First-principles data

r2SCAN-D4//ωB97X-D3(BJ) predicts that gaseous SnMe3(OCH2CF3) (name: trimethyl(2,2,2-trifluoroethoxo)tin) (remark: not checked against measurements) has a vertical ionization energy of 8.99 eV and an adiabatic ionization energy of 8.57 eV.
rev-vdW-DF2 gives H2 on Ru(0001) precovered with 1.9 ethylbenzene molecules per nm² (1.59 nm² cell, PhEt: ethylbenzene) (remark: an adsorbed state may be short-lived) a net Bader charge on the adsorbate of -0.08 e, a work function change on adsorption of -0.02 eV and a highest harmonic wavenumber of the adsorbate of 2235 cm-1.
DFT (r2SCAN) gives an O atom (bonded to 2 In and 2 Zn; 2.88 Å from the defect) at an O vacancy holding two H (charge +2; as one H on metal and a hydroxyl; the missing O was bonded to 3 In and 1 Ga; nearest metals Ga at 1.8 Å, In at 2.3 Å, In at 2.5 Å, In at 2.5 Å and Ga at 3.6 Å) in amorphous In-Ga-Zn-O (In:Ga:Zn = 2:1:2) (remark: not checked against measurements; a learned potential made the glass; without the cell's charged background, about 0.2 eV higher per unit of positive charge; with the core hole its sign may differ) an initial-state O 1s binding-energy shift (relative to its element's mean in the defect-free film) of 0.22 eV and an initial-state O 1s binding-energy shift (relative to the same atom without the defect) of 0.07 eV.
harmonic transition-state theory on optB88-vdW//rev-vdW-DF2 gives the surface reaction SiCl2N(CH3)2* → SiClN(CH3)2* + Cl* on the Si-terminated IrSi(011) surface (axes b < a < c) (remark: the same calculation in rev-vdW-DF2 missed its lab check on barriers) a log10 of the forward rate constant in s⁻¹ (200 °C) of 9.3, a log10 of the forward rate constant in s⁻¹ (300 °C) of 9.9, a log10 of the forward rate constant in s⁻¹ (400 °C) of 10.3 and a log10 of the backward rate constant in s⁻¹ (300 °C, per site at unit coverages) of 5.4.
DFT (r2SCAN) predicts that interstitial N in InGaZnO4 [P2/m] (Ga and Zn ordered in rows, charge +2, C1 symmetry, local vibrational mode: the 2nd highest of 3 found about its light atoms, an asymmetric O-N-O stretch) (remark: further local modes may be missing) has a share of the mode's kinetic energy (on the defect's N) of 0.64, a share of the mode's kinetic energy (on an O 1.37 Å from the defect's N) of 0.21 and a share of the mode's kinetic energy (on an O 1.34 Å from the defect's N) of 0.14.
rev-vdW-DF2 predicts that N in place of one Ta atom 3.3 Å below the N-terminated ε-TaN(10-11) surface (N moves off-site on relaxation) (remark: this method missed its lab check on pure metals) has a substitution energy (N taken from gaseous NH3 minus 3/2 H2, Ta returned to solid Ta) of 5.92 eV.
rev-vdW-DF2 with spin-orbit coupling predicts that a 5-layer stack of WSe2 in AbA BaB CbC BcB CbC stacking (site order: bottom to top, uppercase = anion) (remark: not checked against measurements) has a valence band maximum relative to the vacuum above (at Γ) of -5.014 eV, a share of the valence band maximum on layer 1 from the bottom of 11 %, a share of the valence band maximum on layer 2 from the bottom of 40 %, a share of the valence band maximum on layer 3 from the bottom of 33 %, a share of the valence band maximum on layer 4 from the bottom of 14 % and a share of the valence band maximum on layer 5 from the bottom of 2 %.
r2SCAN+rVV10 predicts that the etch step CCl4(g) → CCl3 (on 2 Re) + Cl (on 3 Re), where the CCl3 is held only through its Cl, with no bond from its C to the surface (CCl4 breaking its C-Cl bond) on (0001)-oriented rhenium with a clean surface (lateral cell area of 1.05 nm²) has a Cl-C distance at the transition state (a bond that the reaction breaks) of 2.20 Å and a lower bound on the transition state's imaginary frequency of 89 cm-1.
HSE06 on r2SCAN geometries predicts that an In atom (neighbours O at 2.02, 2.05, 2.06 and 2.13 Å; nearest metal Ga at 3.24 Å; 2.78 Å from the defect) at an O vacancy (charge +1; the missing O was bonded to 2 In and 2 Ga; nearest metals Ga at 1.9 Å, In at 2.3 Å, Ga at 2.5 Å, In at 2.8 Å and In at 3.6 Å) in amorphous In-Ga-Zn-O (In:Ga:Zn = 2:3:1) (remark: not checked against measurements; a learned potential made the glass; it may ionize in a larger cell; this method's Ga and In couplings were 30 to 70% too small in two measured radicals; the isotropic part lacks core polarization; this form is never the stable one in HSE06) has an isotropic ¹¹⁵In hyperfine coupling of 96.0 MHz, a principal ¹¹⁵In hyperfine value (smallest in size) of 92.0 MHz, a principal ¹¹⁵In hyperfine value (middle in size) of 93.0 MHz and a principal ¹¹⁵In hyperfine value (largest in size) of 103 MHz.
r2SCAN+rVV10 predicts that a C atom (in C3H7Cl2Si; bonded to 3 H and C) of the adsorbed product of the step O-H* + Si(nPr)Cl3 → O-Si(nPr)Cl2* + HCl on OH-terminated amorphous SiO2 (4.1 OH nm⁻²) (surface coverage 0.69 nm⁻²) (remark: one small patch, and a learned potential made the glass; the surface is metastable, as it has a lower form; the product may have lower forms) has a bond length C-H of 1.09 Å, a bond length C-C of 1.52 Å and a height above the adsorbate-free surface's top heavy atom of 2.1 Å.
hybrid DFT (HSE06) predicts that iron in an interstitial position (Fe_i) in diamond cubic Si (charge 0, spin 1, about Td symmetry, nucleus: Si with 4 Si at 2.35 to 2.36 Å, 4.52 Å from the atom with the most spin, mean of 12 alike) (remark: the isotropic part lacks core polarization) has an isotropic ²⁹Si hyperfine coupling a of -1.63 MHz and an axial ²⁹Si hyperfine coupling b (A∥ = a + 2b) of -0.36 MHz.
r2SCAN+rVV10 predicts that the etch step NF3(g) → F (on 2 Cu) + NF2 (on 3 Cu) (NF3 breaking its N-F bond) on (100)-oriented copper with a clean surface (lateral cell area of 1.01 nm²) (remark: not checked against measurements) has an adsorption energy before reaction (negative if bound) of -0.28 eV and a reaction energy (from the separated reactants to the product) of -2.63 eV.